At the HSE06 hybrid DFT level, TlCuZrS3 [Cmcm] shows a lattice thermal conductivity in its best direction at 300 K by the Boltzmann equation in HSE06 of 2.02 W/(m K).